Simulation summary

When C<sub>20</sub>H<sub>11</sub>N<sub>3</sub> (P-1) is calculated with r2SCAN+rVV10, the ΔE<sub>hull</sub> is 233 meV atom⁻¹, the cohesion energy is 5.63 eV/atom and the ρ is 1.48 g/cc.
When Y<sub>3</sub>O<sub>3</sub>S (R-3) is calculated with DFT-r2SCAN, the V<sub>zz</sub>(S) is 0.84 ×10²¹ V/m², the asymmetry parameter of the electric field gradient at S is 0.00, the magnitude of the S quadrupole coupling constant is 1.40 MHz and the highest S NQR frequency is 0.701 MHz.
When FePt<sub>5</sub> (P-62m) is calculated with DFT-r2SCAN, the ρλ along the worst axis is 11.7 ×10⁻¹⁶ Ω m² and the current spin polarisation P is 27 %.
We ran r2SCAN+rVV10 on Cs<sub>2</sub>CaYbSb<sub>2</sub> (P-4m2) and found that its effective mass of conduction electrons within the a–b plane is 0.33 m0 and its electron effective mass along c is 0.78 m0.
When Cs<sub>3</sub>Mn<sub>2</sub>Cl<sub>7</sub> (I4/mmm) is calculated with r2SCAN+U+rVV10, the basal-plane hole effective mass is 7.8 m0 and the hole eff. mass (c direction) is 5.6 m0.
We ran r2SCAN+rVV10 on the 121Sb Mössbauer spectrum of Cs6AlSb3 (P21/m) and found that its site-averaged isomer shift δ<sub>IS</sub> (rel. to InSb) is 0.86 mm/s.
We ran r2SCAN+U on Zn<sub>2</sub>CoTa<sub>2</sub>O<sub>8</sub> (C2/c) and found that its ΔE<sub>hull</sub> is 12 meV atom⁻¹, its ρ is 7.73 g/cc and its formation enthalpy with spin-orbit coupling is -2.460 eV/atom.
When AgGe<sub>3</sub>Te<sub>4</sub> (Pm) is calculated with r2SCAN+rVV10, the E<sub>f</sub> is -0.04 eV/atom.
When Rh6Ga5Ge (Cmmm) is calculated with DFT-r2SCAN, the E<sub>f</sub> is -0.65 eV/atom.
When Zr<sub>4</sub>PtZn (I422) is calculated with DFT-r2SCAN (remark: metallic, and in good metals electrons carry most of the heat), the B/G is 5.07, the longitudinal acoustic velocity is 4.29 km/s, the speed of sound (transverse waves) is 1.69 km/s, the mean sound velocity v<sub>m</sub> is 1.92 km/s, the Debye characteristic temperature is 210 K and the minimal lattice thermal conductivity (k<sub>min</sub>) is 0.58 W/(m·K).
We ran DFT-r2SCAN on La<sub>2</sub>YMg<sub>3</sub>Ir<sub>2</sub>Pt (Amm2) and found that its C<sub>44</sub> is 28.8 GPa, its C<sub>55</sub> is 41.1 GPa and its C<sub>66</sub> is 45.2 GPa.
When TiPd<sub>2</sub>Cu (I4/mmm) is calculated with DFT-r2SCAN, the reflectivity (450 nm) is 53 %, the reflectivity (550 nm) is 54 %, the reflectivity (633 nm) is 58 % and the reflectivity (650 nm) is 59 %.